DFT results

Q: What does DFT-PBEsol give for the band of the O-H stretch of weakly hydrogen-bonded OH bonded to Si (2 modes per cell) at the reacting site after the step Al-O-H* + HfCl4 → Al-O-HfCl3* + HCl (earlier: AlMe3 monomer binds at O-H and loses Me as CH4, then H2O replaces the grafted group's Me with OH, releasing CH4 (twice)) on hydroxylated (101) face of α-cristobalite SiO₂ with 4.9 OH nm⁻² present as single silanols (simulation cell of 1.6 nm²) (remark: not checked against measurements; the product may have lower forms; rough, from few k-points)?
A: The IR intensity per cell summed over both in-plane directions is 750 km/mol.

Task: estimate the rev-vdW-DF2 result for the band of the Ru-C stretch of CH bonded to two C and Ru (mixed with the skeletal bend at CH bonded to two C and Ru; the higher in wavenumber of 2 such; one mode per cell) at the reacting site after the step RuCp2 → Ru(C5H5)* + C5H5* on pristine Ru(0001) (simulation cell of 1.0 nm²) (remark: not checked against measurements; the product may have lower forms).
Answer: infrared intensity I⊥ (per cell, field perpendicular to the surface plane) 0.0 km/mol

Q: What does r²SCAN+rVV10 give for the band of the bend of NH bonded to Hf and two Si (the lower in wavenumber of 2 such; one mode per cell) at the reacting site after the step N-H* + Hf(NMe2)4 → N-Hf(NMe2)3* + HNMe2 on amorphous Si₃N₄ surface terminated with 4.3 NH₂ and 4.3 NH groups per nm² (simulation cell of 1.2 nm²) (remark: not checked against measurements; one small patch, and a learned potential made the glass; the product may have lower forms)?
A: The infrared intensity I⊥ (per cell, field perpendicular to the surface plane) is 73 km/mol.

Task: estimate the r²SCAN+rVV10 result for the band of the antisymmetric Si-H stretch of SiH3 bonded to Ge (2 modes per cell) at the reacting site after the step SiH4(g) → SiH3* + H* (at the two atoms of one dimer (bare Ge and bare Ge)) on Si(001)-2×1 with all other surface sites capped by H (simulation cell of 2.4 nm²) (remark: not checked against measurements; the product may have lower forms).
Answer: infrared intensity I⊥ (per cell, field perpendicular to the surface plane) 5.8 km/mol